{"compound": "alpha-Al2O3", "space_group": "R-3c", "system": "H on O's site, in the growth that favours it most", "method": "r²SCAN with HSE06 band edges", "remark": "further charges may be stable", "defect formation energy with EF halfway between the VBM and CBM [eV]": 0.80}